DFT results

Calculations on the Ag2GaBS4 (100) surface (I-4) (13.7 Å thick film) with HISS yield a calculated electronic band gap of 2.6 eV. With HSE06, we obtain for the (010) surface plane of durangite (NaAlAsO4F) (8.5 Å thick film) a calculated electronic band gap of 1.6 eV. With PBEsol, we obtain for the Ir4Ni5 (110) surface (I4/mmm) (16.5 Å thick film) a calculated electronic band gap of 0.0 eV. With PBEsol, we obtain for the MgPtIn (100) surface (I4mm) (13.9 Å thick film) a calculated electronic band gap of 0.0 eV.